First-principles data

monoclinic Cu4O6PbSr [C2/m] was studied in DFT (r2SCAN) (remark: doubtful: the cell and its end members may not have kept one structure), where its SrCu2O3–PbCu2O3 mixing energy (Cmmm endmembers as reference) equals -4.081 meV atom⁻¹.